First-principles data

## protolytic elimination of HF from TiF₄ + HI to form TiF₃I in the gas phase
transition-state theory with Eckart tunneling on PW6B95-D3(BJ)//ωB97X-D3(BJ) results
remark: the same calculation in ωB97M-V missed its lab check on rates
base-10 logarithm of the limiting high-pressure rate constant k_∞ in cm³ molecule⁻¹ s⁻¹ at 100 °C: -22.1
base-10 logarithm of the limiting high-pressure rate constant k_∞ in cm³ molecule⁻¹ s⁻¹ at 200 °C: -20.1
base-10 logarithm of the limiting high-pressure rate constant k_∞ in cm³ molecule⁻¹ s⁻¹ at 300 °C: -18.8
base-10 logarithm of the limiting high-pressure rate constant k_∞ in cm³ molecule⁻¹ s⁻¹ at 400 °C: -17.8

## aqueous-phase [Cu(C₆H₄NO₂)(H₂O)], distorted T-shaped, singlet, ligand bound by 1 carboxyl O and 1 ring N; ligand, in any protonation state: picolinate
ωB97M-V/SMD//B3LYP-D4 with no outer waters results
remark: a structure keeps a stray imaginary mode
WBI(Cu–N_ring): 0.23
Wiberg bond index (WBI) for Cu–O(carboxyl): 0.07
Cu–OH₂ bond order (Wiberg): 0.18

## HfZrO₄ (hafnium zirconate) [Pc, monoclinic], Si_{Hf} defect, polar orthorhombic phase, Hf and Zr in alternate (001) planes, charge +1, spin 1/2, about C1 symmetry, nucleus: Zr with 7 O at 2.10 to 2.22 Å, 2.14 Å from the atom with the most spin
r2SCAN on HSE06 geometries results
C_Q(⁹¹Zr): 17.2 MHz
Voronoi atomic spin population ρ: -0.009 electrons

## SiH₃(ads) → SiH₂(ads) + H(ads) on Ti₅Si₃(0001) with mixed Si/Ti termination
rev-vdW-DF2 results
remark: the program warned about an electronic state
Si-H bond length in the transition state (breaking bond): 2.02 Å
ν‡ (magnitude of the imaginary frequency, fixed slab): 585 cm^-1
net atomic Bader charges summed over the adsorbate in the transition state: -1.12 e
zero-point energy correction to the forward activation energy: -0.06 eV

## beta-trisilicon tetranitride [P6₃/m, hexagonal], As_{N} defect, Wyckoff position 6h, coordinated by 3 Si at 1.74 Å on average
r2SCAN meta-GGA results
remark: this charge state isn't settled
nearest-neighbour As–Si distance, charge state -4: 2.37 Å
off-center displacement of As (charge state -4): 2.06 Å

## alpha-Al2O3 [R-3c], interstitial Fe, charge 0, spin 1, about S6 symmetry, nucleus: O with 4 Al at 1.86 to 1.98 Å, 4.65 Å from the atom with the most spin, mean of 6 alike
HSE06 hybrid DFT results
¹⁷O isotropic hyperfine coupling constant: -0.88 MHz
oxygen-17 anisotropic hyperfine constant b, defined by A∥ = a + 2b: -0.16 MHz
eQV_zz/h at the ¹⁷O nucleus: 2.36 MHz
EFG asymmetry parameter η: 0.56
Voronoi atomic spin population ρ: 0.001 electrons

## Cu [Fm-3m], in hydrostatic tension
r2SCAN meta-GGA results
lowest acoustic tensor eigenvalue ρv² at 12% average linear strain: 9.6 GPa

## a-TiO₂ (4.1 OH/nm²), reaction O-H* + hexyne → O-(hexyne·H)* (hexyne = 3-hexyne), 1.46 nm² surface unit cell, gas-phase pressure of 10 Pa
transition-state theory on optB88-vdW//r2SCAN+rVV10 results
remark: r2SCAN+rVV10 missed its lab check on sticking probabilities; one patch of a glass that a learned potential made; the saddle may be that of another motion
activation energy for reaction out of the adsorbed state from the Arrhenius equation at 250 °C: 0.88 eV
log10 k_fwd (k_fwd in s⁻¹, adsorbed reactant) at 250 °C: 3.1
log10 of the backward rate constant (s⁻¹) at 250 °C: 3.4
log10 of the site-normalised forward rate (s⁻¹) at 250 °C, reverse step neglected: -0.1